Calculated properties

When U2GaAl3 (R-3m, #166) is calculated with DFT (r2SCAN), the V/N is 19.2 Å³/atom. When Ti6AlSn (P-6m2, #187) is calculated with DFT (r2SCAN), the V/N is 17.2 Å³/atom.